We ran r2SCAN+rVV10 on Si-doped polar orthorhombic HfO$_2$ (Pca2₁) with Si on 6.25% of cation sites ((111)-oriented film at -2% biaxial strain, single Hf$_{30}$Si$_2$O$_{64}$ special quasirandom structure) and found that its ECN of Si is 5.3, its mean bond length around Si is 1.789 Å, its ECN of Hf is 6.5, its mean bond length around Hf is 2.104 Å, its ECN of O is 3.1 and its mean bond length around O is 2.069 Å.